When MgGeTeO6 (P312) is calculated with PBEsol, the net spin moment is 0.00 μB/atom.
When MgMoO4 (C2/m) is calculated with PBE, the net spin moment is 0.00 μB/atom.
When Nb5PtAuBe (Fmmm) is calculated with PBE, the net spin moment is 0.00 μB/atom.
We ran r2SCAN on Sc2FeOs3 (P63/mmc) and found that its net spin moment is 0.36 μB/atom.
We ran r²SCAN+rVV10 on trigonal BaTcO3Cl3 (P31c) and found that its net spin moment is 0.00 μB/atom.
We ran r²SCAN+U+rVV10 on orthorhombic Sr4FeO5 (Pmmm) and found that its net spin moment is 0.00 μB/atom.
When orthorhombic chromium niobate (Cmmm) is calculated with r2SCAN, the net spin moment is 0.00 μB/atom.
We ran PBE on rhombohedral LiBiS2 (R-3m) and found that its net spin moment is 0.00 μB/atom.
When rhombohedral Ba2ZnB6O12 (R-3) is calculated with r2SCAN, the net spin moment is 0.00 μB/atom.
We ran PBE on orthorhombic aluminum metaborate (I212121) and found that its net spin moment is 0.00 μB/atom.
When Li7N2I (Fd-3m) is calculated with r2SCAN, the net spin moment is 0.00 μB/atom.
When Ta3BN (Pnma) is calculated with PBE, the net spin moment is 0.00 μB/atom.
When tetragonal UNF (P4/nmm) is calculated with r2SCAN, the net spin moment is 0.00 μB/atom.
When orthorhombic magnesium hydroxide (Fdd2) is calculated with r²SCAN+D3, the net spin moment is 0.00 μB/atom.
We ran r2SCAN on tetragonal Co8PdPt (P4/m) and found that its net spin moment is 1.59 μB/atom.
When BaRuOsO6 (P-6c2) is calculated with r2SCAN, the net spin moment is 0.00 μB/atom.
When orthorhombic La3BN4 (Pnma) is calculated with r2SCAN, the net spin moment is 0.00 μB/atom.
We ran HSE06 on cubic LiCaBi (F-43m) and found that its net spin moment is 0.00 μB/atom.
We ran r2SCAN on rhombohedral YbCuAl2 (R-3m) and found that its net spin moment is 0.00 μB/atom.
We ran PBE on LiAgAl2S4 (I-4) and found that its net spin moment is 0.00 μB/atom.
When orthorhombic Rb2Zn3GeAs4 (C222) is calculated with r²SCAN+rVV10, the net spin moment is 0.00 μB/atom.
When monoclinic La2CuPtO6 (P21/c) is calculated with r2SCAN, the net spin moment is 0.10 μB/atom.
When Pt2NiAl (P4/mmm) is calculated with PBE, the net spin moment is 0.17 μB/atom.
We ran r²SCAN+U on triclinic Ca4Mn4ScO11 (P1) and found that its net spin moment is 0.00 μB/atom.